DFT results

crystal, system, theory, remark, breaking Ru-O bond distance at the TS [angstrom], carbon-oxygen distance in the activated complex (bond being formed) [angstrom], "imaginary frequency of the transition state (magnitude, rigid slab) [cm^-1]", net Bader charge of the adsorbate at the transition state [e], zero-point energy contribution to the forward activation barrier [eV]
the reaction Ru(cod)(CO)3* + O* → Ru(cod)(CO)2* + CO2* on Ru(0001) precovered with 7.5 O per nm², "1.59 nm² cell, cod: 1,5-cyclooctadiene", rev-vdW-DF2, "the barrier may be too low, as DFT didn't follow the whole path; DFT didn't follow the whole path", 2.37, 1.81, 472, -1.04, -0.02